Calculated properties

Within DFT (PBEsol), ZnO ((0001) biaxial strain, ε = +3.6%) is found to have an a-axis lattice constant of 3.348 Å, a c of 5.004 Å, a density of 5.565 g/cm3, an average nearest-neighbour interatomic distance of 1.997 Å, a d_min(Zn–first shell) of 1.997 Å and a distance from Zn to its farthest first-shell neighbor of 2.000 Å. As measured, unstrained ZnO (P63mc) has a = 3.249 Å and a density of 5.606 g/cm³ (bulk).
Within DFT (PBEsol), tetragonal rutile SnO2 (under uniaxial strain of -0.5% in the [001] direction) is found to have an a-axis lattice constant of 4.782 Å, a c of 3.200 Å, a density of 6.839 g/cm3, an average nearest-neighbour interatomic distance of 2.069 Å, a d_min(O–first shell) of 2.069 Å and a distance from O to its farthest first-shell neighbor of 2.070 Å. In experiments on unstrained SnO2 (P42/mnm), the density is 6.95 g/cm³ (298 K). In experiments on unstrained SnO2 (rutile, P42/mnm), a = 4.737, c = 3.186 Å (298 K).
Within DFT (PBEsol), BaAl4 in I4/mmm is found to have an a-axis lattice constant of 4.519 Å, a c of 11.22 Å, a density of 3.554 g/cm3 and an average nearest-neighbour interatomic distance of 2.834 Å. Experimentally, BaAl4 (I4/mmm) has a = 4.566 Å (BaAl4 type) and a density of 3.54 g/cm³ (X-ray density).
Within DFT (PBEsol), hcp Os ((0001) biaxial strain, ε = +1.6%) is found to have an a-axis lattice constant of 2.772 Å, a c of 4.273 Å, a density of 22.23 g/cm3, an average nearest-neighbour interatomic distance of 2.669 Å, a d_min(Os–first shell) of 2.669 Å and a distance from Os to its farthest first-shell neighbor of 2.772 Å. Measurements on unstrained Os (P63/mmc) find a density of 22.48 g/cm³ (directly measured). Measurements on unstrained Os (hcp, P63/mmc) find a = 2.735, c = 4.318 Å.